First-principles data

PBE+D3(BJ) predicts that TiS3 (space group P21/m) (+0.75% biaxial strain in the (001) plane) (remark: doubtful: the gap is so narrow that the bands may be inverted) has a mean electron mass of 0.85 m_e.